Calculated properties

[r2SCAN+D3(BJ)-ATM] KRbF₄ (Cmmm) (remark: doubtful: the cell and its end members may not have kept one structure): energy of mixing from RbF2 and KF2 in the I4/mmm structure = 8.488 meV/atom